Calculated properties

Ag on Zn's site next to Mg on Zn's site in wurtzite ZnO in P63mc (charge +1, spin 1, about C1 symmetry, nucleus: Zn with 4 O at 1.95 to 2.02 Å, 3.41 Å from the atom with the most spin) was studied in PBEsol on HSE06 geometries, where its quadrupole coupling eQVzz/h of ⁶⁷Zn equals 9.30 MHz and its net spin on the atom (in its Voronoi cell) equals 0.010 electrons.
Li on Zn's site next to Zn on Ga's site in InGaZnO4 in P2/m (Ga and Zn ordered in rows, charge +1, spin 3/2, about C1 symmetry, nucleus: Zn with 4 O at 1.94 to 1.98 Å, 6.26 Å from the atom with the most spin) was studied in DD-PBE0 on HSE06 geometries, where its quadrupole coupling eQVzz/h of ⁶⁷Zn equals -6.42 MHz and its net spin on the atom (in its Voronoi cell) equals 0.015 electrons.